Crystal; Space group; System; Theory; Remark; Result
MnNb₅; P4/mmm, #123; -; MACE-MPA-0 (machine-learned potential); -; "Voigt–Reuss–Hill shear modulus 30.09 GPa; isotropic Young's modulus in the Voigt–Reuss–Hill (VRH) scheme 85.54 GPa; c11 263.5 GPa; c12 137.8 GPa; c13 129.5 GPa; c33 311.4 GPa"
MgSrBa₂; P4mm, #99; (110)-oriented surface, 15.0 Å film; HSE06 hybrid DFT; -; computed energy gap 0.00 eV
Cu2C3S3; P-1; -; HSE06 hybrid DFT; doubtful: the cells may be in different spin or electronic states, so their differences needn't come from the stated change; average DOS within approximately ±0.4 eV of the Fermi level 0.114 states/eV per atom
ZnVO3; Cmcm; Cl substituting for O (4-fold site), 1 in 18; GGA-PBEsol; -; "total magnetization of the cell 6.95 μB; largest local magnetic moment (spin contribution) 0.998 μB"